First-principles data

Within rSCAN, CsKCd2As2 (No. 99) is found to have a computed electronic band gap of 0.53 eV.